Simulation summary

Crystal; Space group; System; Theory; Remark; Result
gaseous W(OH)Cl4; -; -; ωB97M-V//ωB97X-D3(BJ); -; ground-state spin multiplicity 2
ordered Hf0.5Zr0.5O2; Pc; pair made of a vacancy on the O sublattice and N on the O site, polar orthorhombic phase, Hf and Zr in alternate (001) planes, charge +3, at a 3-fold site of O, C1 symmetry, local vibrational mode: the only one, mainly a stretch of O-N; DFT (r2SCAN); "its lab check passed, but had no case like this; may lie within the host's longitudinal optical band"; "harmonic wavenumber 830 cm-1; harmonic wavenumber (¹⁵N in place of ¹⁴N at the defect's N) 816 cm-1; harmonic wavenumber (¹⁸O in place of ¹⁶O at an O 1.51 Å from the defect's N) 813 cm-1"
the aqueous half-reaction [VO2Cl(H2O)3] + H⁺ + e⁻ ⇌ [VOCl(OH)(H2O)2] + H2O; -; -; ωB97M-V/C-PCM//B3LYP-D4 with no outer waters; the same calculation in ωB97M-V/SMD missed its lab check; standard reduction potential vs SHE 1.16 V
gas-phase reaction Mg(SiH3)Cl → MgCl + SiH3; -; -; a collision-limit estimate on r2SCAN-D4//PBE0-D3(BJ); not checked against measurements; "log10 of an upper bound on the high-pressure rate constant in s⁻¹ (200 °C) -7.7; log10 of an upper bound on the high-pressure rate constant in s⁻¹ (300 °C) -3.3; log10 of an upper bound on the high-pressure rate constant in s⁻¹ (400 °C) -0.3"
gaseous NbO(OMe)3; -; name: trimethoxooxoniobium; ωB97M-V//ωB97X-D3(BJ); -; "O 2p share of the orbital emptied by vertical ionization 78 %; H 1s share of the orbital emptied by vertical ionization 14 %; C 2p share of the orbital emptied by vertical ionization 6 %; root-mean-square radius of the orbital emptied by vertical ionization 2.4 Å"
Cd–Ba pair (neutral atoms, isolated); -; energetically lowest electronic state obtained; scalar-relativistic r2SCAN; -; "highest occupied orbital energy (1.4 Å apart) -3.27 eV; highest occupied orbital energy (1.5 Å apart) -3.21 eV; highest occupied orbital energy (1.6 Å apart) -3.14 eV; highest occupied orbital energy (1.8 Å apart) -2.96 eV; highest occupied orbital energy (2 Å apart) -2.77 eV; highest occupied orbital energy (2.2 Å apart) -2.59 eV"
gas-phase reaction HN(CH3)2 + SiCl(OSiH3)3 → HCl + Si(OSiH3)3(N(CH3)2); -; "second reactant: a molecular model of a chloride; surface modeled: silica"; ωB97X-D3(BJ); -; "transition-state entropy at 298 K and 1 bar (relative to the separated reactants, singlet path, step 2 of 2) -186.0 J/(mol K); zero-point contribution to the transition-state enthalpy (relative to the separated reactants, singlet path, step 2 of 2) -7.4 kJ/mol"
the aqueous cleavage of the Ge-H bond of GeH(GeH3)F-H (a cluster model of germanium) by HF2⁻; -; 3 further explicit waters, etchant at 1 mol/L, direct path with no adduct; ωB97M-V/SMD//B3LYP-D4; this method missed its lab check; "Gibbs energy of the reactant complex relative to the separated reactants (25 °C) 18.4 kJ/mol; Gibbs energy of the transition state relative to the separated reactants (Ge-F forms, Ge-O forms, Ge-H breaks and 2 H transfers, 25 °C) 121.6 kJ/mol; Gibbs energy of the product complex relative to the separated reactants (25 °C) -11.3 kJ/mol"